At the harmonic transition-state theory on RPBE//rev-vdW-DF2 level, the reaction SiN(C(CH3)(NCH(CH3)2))(CH(CH3)2)* → iPr-amd* + Si* on Ni-terminated δ-Ni2Si(100) (axes b < a < c) (iPr-amd: N,N'-diisopropylacetamidinate) (remark: the surface itself rearranges) shows a decadic logarithm of the forward rate coefficient in s⁻¹ at 200 °C of -1.7, a decadic logarithm of the forward rate coefficient in s⁻¹ at 300 °C of 0.8, a decadic logarithm of the forward rate coefficient in s⁻¹ at 400 °C of 2.5 and a log10 of the site-normalized backward rate constant in s⁻¹ at unit coverages, 300 °C of 5.5.

At the r²SCAN+rVV10 level, EtCOOH adsorbed on bare NiSi(010), in the setting Pnma, whose b is the shortest axis (coverage 0.89 per nm², reacted: split into C3H5O (on Ni and Si) and OH (on Si), 1 C-O bond opened) (remark: not checked against measurements; the thin slab distorts; the surface is metastable, as it has a lower form; other products may be lower) shows an energy change on reactive adsorption of the gas-phase molecule (negative if exothermic) of -2.87 eV.